Computed values

With HSE06, we obtain for Co3Si(001) in Cmcm (t_film = 5.5 Å) (remark: doubtful: the cells may be in different spin or electronic states, so their differences needn't come from the stated change) a density of states within about 0.2 eV of the Fermi level of 0.166 states/eV per atom, a spin polarisation near the Fermi level of 64.03 % and a largest spin moment on one atom of 1.807 μB.